First-principles data

| compound | symmetry | system | theory | result | expt. |
|---|---|---|---|---|---|
| scheelite calcium tungsten oxide | - | - | DFT-r2SCAN | gap slope with pressure -7.8 meV/GPa; calculated gap slope with log volume 0.65 eV; calculated least direct gap slope with log volume 0.65 eV; hydrostatic bulk modulus 84.2 GPa | pressure slope of the gap = -2.1 meV/GPa (scheelite, direct gap), bulk modulus = 76.5 GPa (scheelite, single crystal, 298 K, adiabatic) |
| Cs4LaI7 | C2/m | - | r2SCAN+rVV10 | electrons per atom (filled shells, Cs 5p) 6.0; band centre from the valence band top (filled shells, Cs 5p) -7.44 eV; electrons per atom (filled shells, La 5d) 1.8; electrons per atom (filled shells, La 4f) 0.2; band centre from the valence band top (filled shells, La 4f) -1.13 eV; electrons per atom (filled shells, I 5p) 5.6 | - |
| AcCoSeO6 | P312 | - | r2SCAN+U | distance to the next valence band 0.23 eV | - |
| TlScGa$_2$Br$_6$ | R3, no. 146 | - | r2SCAN+rVV10 | calculated least direct gap with spin-orbit coupling 2.37 eV | - |
| CaLaMnFeO$_6$ | Pc, no. 7 | - | r2SCAN+U | elastic constant (C11) 318 GPa; elastic constant (C12) 127 GPa; elastic constant (C13) 137 GPa; elastic constant (C22) 295 GPa; elastic constant (C23) 113 GPa; elastic constant (C33) 311 GPa | - |
| NbFeNiIr | Pmmm, no. 47 | - | DFT-r2SCAN | elastic constant (C11) 298 GPa; elastic constant (C12) 183 GPa; elastic constant (C13) 166 GPa; elastic constant (C22) 338 GPa; elastic constant (C23) 190 GPa; elastic constant (C33) 393 GPa | - |
| MgAg2Zn | Imm2 | - | DFT-r2SCAN | permittivity at 633 nm (ε1) -17; permittivity at 633 nm (ε2) 14 | - |
| CaAgSb | Pnma, no. 62 | - | DFT-r2SCAN | energy above hull 7 meV/atom; cohesive energy 3.30 eV/atom; density 5.98 g/cm³; formation energy with spin-orbit coupling -0.800 eV/atom | - |
| Y$_2$Ni$_3$RuAs$_4$ | P$\bar{4}$m2, no. 115 | 99Ru Mössbauer resonance | DFT-r2SCAN | isomer shift against Ru metal (Ru) -0.53 mm/s; quadrupole coupling (Ru) -0.55 mm/s; field gradient Vzz (Ru) -7.08 ×10²¹ V/m²; field gradient's asymmetry (Ru) 0.00 | - |
| FeV$_2$O$_5$ | Cmcm, no. 63 | - | r2SCAN+U | gap slope with pressure -3.6 meV/GPa; calculated gap slope with log volume 0.68 eV; calculated least direct gap slope with log volume 0.83 eV; log moment slope with log volume 0.27; hydrostatic bulk modulus 189 GPa | - |
| Mg$_3$PdAu | Cmcm, no. 63 | - | DFT-r2SCAN | resistivity times mean free path along worst axis 16.6 ×10⁻¹⁶ Ω m² | - |
| TiVZn2 | P4/mmm | - | DFT-r2SCAN | states at the Fermi level per eV per atom of its element (Ti 3d) 1.14; states at the Fermi level per eV per atom of its element (V 3d) 0.92; states at the Fermi level per eV per atom of its element (Zn 3d) 0.014 | - |
| Dy$_3$Rh$_3$Ga$_8$ | Immm, no. 71 | - | DFT-r2SCAN | electrons per atom (filled shells, Ga 4p) 2.2; band centre from the Fermi level (filled shells, Ga 4p) -3.32 eV | - |
| BiTiTaO$_6$ | P$\bar{3}$1c, no. 163 | - | r2SCAN shifted to the HSE06 gap with spin–orbit coupling | onset of direct absorption at 1 per μm 3.05 eV; calculated onset above band gap 0.34 eV; onset of direct absorption at 10 per μm 3.90 eV; direct absorption at 589 nm 0.00 per μm; efficiency of an ideal solar cell 0.5 μm thick by direct absorption 3.9 % | - |
| Tc3Se4Cl | P-1 | - | r2SCAN with spin–orbit coupling | valence spin splitting 0.00 meV; valence spin splitting coefficient α 0.00 eV Å; conduction spin splitting 0.00 meV; conduction spin splitting coefficient α 0.00 eV Å | - |
| CsRbCdSn | P21/m | - | DFT-r2SCAN | electron mass (along b) 0.44 m_e; electron mass (at 8° from [10−1]) 0.62 m_e; electron mass (at 3° from [101]) 1.1 m_e | - |
| Hf2NiIr | P21/m | - | DFT-r2SCAN | mean Bader basin volume (Hf) 13.6 Å³; mean Bader basin volume (Ni) 16.7 Å³; mean Bader basin volume (Ir) 24.4 Å³ | - |
| Mg2RhIn | P4/mmm | - | DFT-r2SCAN | volume 18.3 Å³/atom | - |
| VAgAu$_2$ | P4/mmm, no. 123 | - | DFT-r2SCAN | nearest neighbours (V–Au) 2.78 Å; nearest neighbours (Ag–Ag) 2.90 Å | - |
| Rh$_5$PtIn$_6$ | Cmmm, no. 65 | - | DFT-r2SCAN | elastic constant (C11) 249 GPa; elastic constant (C12) 114 GPa; elastic constant (C13) 149 GPa; elastic constant (C22) 248 GPa; elastic constant (C23) 149 GPa; elastic constant (C33) 207 GPa | - |
| La$_2$AuSn$_8$ | P4/mmm, no. 123 | - | DFT-r2SCAN | states at the Fermi level per eV per atom of its element (La 5d) 0.46; states at the Fermi level per eV per atom of its element (La 4f) 0.16; states at the Fermi level per eV per atom of its element (Au 5d) 0.13; states at the Fermi level per eV per atom of its element (Sn 5s) 0.086; states at the Fermi level per eV per atom of its element (Sn 5p) 0.40 | - |
| lanthanum dioxycarbonate | Ama2, no. 40 | - | DFT-r2SCAN | hole mass (along c) 1.6 m_e; hole mass (along b) 2.1 m_e; hole mass (along a) 22 m_e | - |
| Ga$_2$Al$_5$ | C2/c, no. 15 | - | DFT-r2SCAN | colour CIELAB (L*) 97; colour CIELAB (a*) 0.00; colour CIELAB (b*) 0.00; colour CIELAB (C*) 0.00 | - |
| Na$_2$TlInCl$_6$ | R3, no. 146 | - | DFT-HSE06 | calculated least direct gap 4.43 eV; calculated band gap with spin-orbit coupling 4.29 eV; calculated least direct gap with spin-orbit coupling 4.39 eV | - |